| Crystal | Symmetry | System | Method | Computed energy band gap [eV] | experiment |
|---|---|---|---|---|---|
| Hg$_3$Be$_2$Se$_5$ | R3m | - | r²SCANh | 0.53 | - |
| LaInOTe$_2$ | Aem2 | - | r²SCANh | 0.81 | - |
| Ba$_2$HfS$_4$ | I4/mmm | - | r²SCANh | 1.70 | - |
| Ag$_2$GeTe$_3$ | Cmc2$_1$ | - | hybrid DFT (HSE06) | 0.69 | Ag2GeTe3 (phase not stated): band gap = 0.25 eV (existence of the compound disputed) |
| PbSi$_3$CGe$_3$ | R3m | - | HSE12 | 0.00 | - |
| MgBiSbF12 | P1 | - | DSH+SOC | 8.58 | - |
| Cs$_2$SeI$_4$ | I4/mmm | +2.4% biaxial strain parallel to (001) | DD-RSH-CAM | 3.68 | - |
| 1T-HfS2 | P-3m1 | - | M05 | 2.78 | band gap = 1.9 eV |
| Pb$_4$SnTe$_5$ | R-3m | -1% biaxial strain parallel to (0001) | hybrid DFT (HSE06) | 0.82 | Pb0.8Sn0.2Te (alloy, Fm-3m): band gap = 0.21 eV (300 K, p-type, electrolyte contact, near-surface region, capacitance-voltage extrapolation) |
| TaZrMn$_4$ | F-43m | - | hybrid DFT (HSE06) | 0.00 | - |
| Mg$_4$Zn$_3$O$_7$ | I4/mmm | -4.5% biaxial strain parallel to (001) | hybrid DFT (HSE06) | 3.45 | - |
| manganese fluorotitanate | Fm-3m | +2% [111] uniaxial strain, lateral dimensions fixed | PBEsol+U | 3.31 | - |